DFT results

| Formula | Symmetry | Theory | Heat of formation [eV atom⁻¹] |
|---|---|---|---|
| Cs3CeY2S6 | C2/m | r2SCAN+rVV10 | -2.16 |
| Ac2Rh | R-3m | r2SCAN+rVV10 | -0.56 |